Simulation summary

Within DFT (r2SCAN), Mg3SnSe2Te2 (space group R3m) is found to have a volume per atom of 25.0 Å³ per atom.